Calculations on ordered NaBr0.2I0.8(1 0 0) (I4/mmm, #139) (9.0-Å-thick slab) with hybrid DFT (HSE06) yield a computed band gap of 4.15 eV.
Calculations on CoGa2Ir(1 1 0) (P4/mmm, #123) (4.2-Å-thick slab) with HISS yield a computed band gap of 0.00 eV.
With DFT (LDA), we obtain for Se8Sn3V (P-3m1, #164) a computed band gap of 0.00 eV.
With hybrid DFT (HSE06), we obtain for S5Sc6Se(0 1 0) (C2/m, #12) (11.0-Å-thick slab) a computed band gap of 0.00 eV.
With DFT-PBEsol, we obtain for CrF6K2Na(1 1 0) (Fm-3m, #225) (11.7-Å-thick slab) a computed band gap of 1.75 eV.
Calculations on Al2Cu3Ti(10-10) (P63/mmc, #194) (7.1-Å-thick slab) with DFT (LDA) yield a computed band gap of 0.00 eV.
Calculations on lead iodide (Cmc21, #36) with DFT (LDA) yield a computed band gap of 2.06 eV. In experiments on PbI2 (P-3m1), the band gap is 2.52 eV (bulk crystal).
Calculations on Ga2YZn2(1 0 0) (I4/mmm, #139) (12.1-Å-thick slab) with hybrid DFT (HSE06) yield a computed band gap of 0.00 eV.
With hybrid DFT (HSE06), we obtain for Ru4Ti5W (P4/mmm, #123) a computed band gap of 0.00 eV.
With rev-vdW-DF2, we obtain for IrRh5W2 (Amm2, #38) a computed band gap of 0.00 eV.
Calculations on BaPdTe (Fdd2, #43) with DFT (r2SCAN) yield a computed band gap of 0.53 eV.
With hybrid DFT (HSE06), we obtain for AgAuCdO4 (P-1, #2) a computed band gap of 2.26 eV.